Task: estimate the PET-OMat-S (machine-learned potential) result for Y3ScAl4 in P4/mmm, No. 123.
Answer: Hill shear modulus 35.30 GPa, Hill-averaged Young's modulus 90.04 GPa, single-crystal elastic constant C11 82.00 GPa, single-crystal elastic constant C12 59.88 GPa, single-crystal elastic constant C13 58.39 GPa and single-crystal elastic constant C33 83.41 GPa

Task: estimate the r²SCAN result for substitutional Cr on the Nb site in Nb3Ir in Pm-3n, No. 223 (site fraction 1/24).
Answer: electronic density of states near the Fermi level (within about 0.4 eV) 0.689 states/eV per atom, spin polarisation of the electronic states near the Fermi level 3.43 % and maximum site-projected spin moment 2.424 μ_B